Calculated properties

Compound, Symmetry, System, Method, Remark, Result, expt.
Nb6PtPd, P4/mmm, -, GGA-PBE, -, mass density 10.30 g/cm^3; mean nearest-neighbour distance 2.826 Å; cell length a 4.495 Å; lattice parameter c 6.852 Å; mean Nb-site bond distance (CN = 14) 3.012 Å, -
Fe7Pt8Ni, Cmmm, 8 GPa, GGA-PBEsol, -, volume per atom 12.9 Å³ per atom, -
TiReSe4, P-6m2, -, PET-OMat-S (machine-learned potential), doubtful: it includes the strain energy of another functional's geometry, formation energy -0.55 eV/atom, -
Ge2HfN4, Pm, "(010) biaxial strain, ε = +1.5%", GGA-PBE, -, electron effective mass m* 0.28 mₑ, -
MgGeN2 (magnesium germanium nitride), R-3m, "(0001) biaxial strain, ε = +2%", GGA-PBEsol, -, volume per atom 9.8 Å³ per atom, -
osbornite (titanium mononitride), -, -, DFT-LDA, -, electronic density of states near the Fermi level (within about 0.2 eV) 0.389 states/eV per atom; average vF 7.496 10⁵ m/s; Voigt–Reuss–Hill shear modulus 217.6 GPa; isotropic Young's modulus in the Voigt–Reuss–Hill (VRH) scheme 534.0 GPa; elastic tensor component C11 701.3 GPa; elastic tensor component C12 138.1 GPa, "shear modulus 192 GPa (cubic), Young's modulus 450 GPa (298 K), C11 625 GPa (cubic), C12 171 GPa (cubic)"
Ga4TeSeS2, P3m1, -, PBE+D3(BJ), -, Voigt–Reuss–Hill shear modulus 20.25 GPa; isotropic Young's modulus in the Voigt–Reuss–Hill (VRH) scheme 50.01 GPa; elastic tensor component C11 92.38 GPa; elastic tensor component C12 26.25 GPa; elastic tensor component C13 11.08 GPa; elastic tensor component C33 36.23 GPa, -
In3GaAl2P6, P3m1, sheared by +2.25% between the [11-20] and [0001] axes, GGA-PBEsol, -, reciprocal of the direction-averaged inverse hole effective mass 0.247 mₑ; energy difference ΔE with respect to the unstrained lattice 1.209 meV atom⁻¹; τ 0.756 GPa, -
YNiF6, P4_2/mcm, -, PBE+U, -, formation energy -3.12 eV/atom, -
AlYO3, P3m1, -, GGA-PBEsol, -, θD^el 400.1 K, -
HfZr4N5, I4/m, uniaxially strained by -1% along [001], DFT-LDA, -, electronic density of states near the Fermi level (within about 0.2 eV) 0.303 states/eV per atom; energy difference ΔE with respect to the unstrained lattice 2.367 meV atom⁻¹; uniaxial tensile stress (negative in compression) -6.594 GPa, -
In2Al2N3As, Cm, +1.2% uniaxial strain along [010], PET-OMAD-S (machine-learned potential), -, energy difference ΔE with respect to the unstrained lattice 0.627 meV atom⁻¹; uniaxial tensile stress (negative in compression) 0.985 GPa, -